| crystal | symmetry | case | experiment | theory | remark | result |
|---|---|---|---|---|---|---|
| K₂Mn(SO₄)₂·2H₂O(103) surface | P1̄, #2 | terminated by O₄H over OH, from the bulk band edges | - | HSE06 | - | ionization potential 6.84 eV |
| 4H-SiC | P63mc | O on C's site next to a vacancy of Si | - | r2SCAN | - | (+/0) charge transition level above the VBM 0.61 eV; (0/-) charge transition level above the VBM 1.62 eV; (-/2-) charge transition level above the VBM 1.98 eV |
| Y2CS | R-3m | (10-14) surface, ending in Y over CS, from the bulk band edges | - | HSE06 | - | electron affinity (EA) 3.43 eV |
| chalcostibite CuSbS₂(010) surface | Pnma, #62 | terminated by CuSbS₂ over CuSbS₂, from the bulk band edges | CuSbS2 (Pnma): ionisation energy 4.98 eV (thermally treated, after in vacuo surface cleaning, residual Na and oxide, XPS) | HSE06 | - | ionization potential 5.57 eV |
| Ba₂CaPd₃O₆ | Fmmm, #69 | point defect La(Ca), defect formation energy minimized over growth conditions | - | r²SCAN with HSE06 band edges | further charges may be stable | ΔHf (EF = E_VBM + Eg/2) 1.10 eV |
| zinc-blende Si₀.₅Ge₀.₅ | - | C(Si)–Sb(Si) center, ordered mixed crystal | - | r2SCAN | C_Si–Sb_Si(+1) can rearrange into a lower defect; C_Si(0) can rearrange into a lower defect | binding energy (C(Si)⁰ + Sb(Si)⁺ → (C(Si)–Sb(Si))⁺, isolated defects minus complex) 0.09 eV |
| C9H10N4S2 | P-1 | Si on N's site, site 2i at 0.28 0.49 0.97 | - | r²SCAN+rVV10 with HSE06 band edges | - | ZPL position for hole capture by a center of charge -1 2.41 eV; reorganisation energy λ for hole capture by a centre of charge -1 0.70 eV; avg. phonon energy (h⁺ capture at q = -1) 73 meV; classical NMP hole-capture barrier (initial charge state -1) 1.03 eV; emission peak energy for radiative hole capture in charge state -1 1.71 eV; PL FWHM (300 K, hole capture, initial charge -1) 0.57 eV |
| ordered Mg₀.₂₅Cd₀.₇₅O(210) surface | P4̄3m, #215 | terminated by a half layer of Cd over O, Mg (out of MgCd) and O, from the bulk band edges | - | HSE06 | - | electron affinity (EA) 4.22 eV |
| K₂SrTa₂O₇(001) surface | I4/mmm, #139 | terminated by K over O, from the bulk band edges | - | HSE06 | - | ionization potential 4.91 eV |
| fergusonite LuTaO₄(111̄) surface | C2/c, #15 | terminated by O over Lu, from the bulk band edges | - | HSE06 | - | electron affinity (EA) 0.82 eV |
| CsAgHfTe3 | P21/m | Al on Hf's site, in the growth that favours it most | - | r²SCAN+rVV10 with HSE06 band edges | - | formation energy in the 0 charge state with the Fermi level at the valence band maximum 0.89 eV; formation energy in the -1 charge state with the Fermi level at the valence band maximum 0.92 eV |
| BaPdSb | P-6m2 | (10-11) surface, ending in Pd over Ba and, on the other side, ending in Sb over Ba | - | r²SCAN+rVV10 | - | averaged surface energy E_surf 0.80 J/m2; half the trace of the mean surface stress tensor (tensile positive) 0.4 N/m |
| SrMgB₂O₅ | P2₁/c, #14 | self-trapped hole (STH) | - | r2SCAN | - | polaron binding energy 1.12 eV; level position above the VBM 2.63 eV; lattice distortion energy 1.51 eV; barrier height for site-to-site hopping 0.05 eV |
| Ag2Al2Te3Se | C2 | (110) surface, ending in Se over Al, from the bulk band edges | - | HSE06 | - | electron affinity (EA) 3.77 eV |
| α-Tb₂S₃ | - | point defect Ho(Tb), growth environment most conducive to this defect, lattice site 4c (0.01, 0.25, 0.19) | - | r²SCAN with HSE06 band edges | - | formation energy in the +2 charge state with the Fermi level at the valence band maximum 0.60 eV; formation energy in the 0 charge state with the Fermi level at the valence band maximum 0.04 eV |
| monoclinic HfO₂ | P2₁/c, #14 | S(O)–Hᵢ center | - | r2SCAN | S_O–H_i(+5) may not be converged; a level of S_O–H_i may be missing | metastable (6+/5+) charge transition level above the VBM -0.39 eV; metastable (5+/4+) charge transition level above the VBM 0.98 eV |
| NASICON-type SrZr₄(PO₄)₆ | - | point defect N(O), 18f (0.0, 0.18, 0.09), growth conditions giving the lowest defect formation energy | - | r²SCAN with HSE06 band edges | - | ΔHf (EF = E_VBM + Eg/2) 1.93 eV |
| Ca2MgSi2O7 | P-421m | (001) surface, ending in half a plane of Ca over 2 O, from the bulk band edges | - | r2SCAN | - | ionization potential 4.12 eV |
| AuPS₄ | P1̄, #2 | point defect O(S), 2i site at (0.19, 0.77, 0.48), under the growth conditions most favorable for the defect | - | r²SCAN+rVV10 with HSE06 band edges | - | ΔHf (EF = E_VBM + Eg/2) 0.99 eV |
| 2H-MoS2 | P63/mmc | Re on Mo's site next to Se on S's site | - | HSE06 | the donor level of Re_Mo is probably too deep | binding energy (Re(Mo)⁺ + Se(S)⁰ → (Re(Mo)–Se(S))⁺, isolated defects minus complex) 0.04 eV; binding energy (Re(Mo)⁰ + Se(S)⁰ → (Re(Mo)–Se(S))⁰, isolated defects minus complex) 0.04 eV; binding energy (Re(Mo)⁰ + Se(S)⁰ + e⁻ → (Re(Mo)–Se(S))⁻, isolated defects minus complex) 0.06 eV |
| orthorhombic GdScO₃(100) surface | - | terminated by 2 O over GdO | - | r2SCAN | - | surface energy γ 1.38 J/m2 |
| In4AsP3 | P-43m | P vacancy | - | r²SCAN+rVV10 with HSE06 band edges | - | PL FWHM (300 K, hole capture, initial charge -1) 0.25 eV |
| CaAlO(BO3) | Ccc2 | F on O's site, site 8d at 0.03 0.23 0.02, in the growth that favours it most | - | r²SCAN with HSE06 band edges | further charges may be stable | formation energy in the +1 charge state with the Fermi level at the valence band maximum -2.70 eV; formation energy in the -1 charge state with the Fermi level at the valence band maximum 8.47 eV |
| Tl₅Se₂I(101) surface | I4/mcm, #140 | terminated by a half layer of Tl over Se, from the bulk band edges | - | r²SCAN+rVV10 | - | electron affinity (EA) 3.21 eV |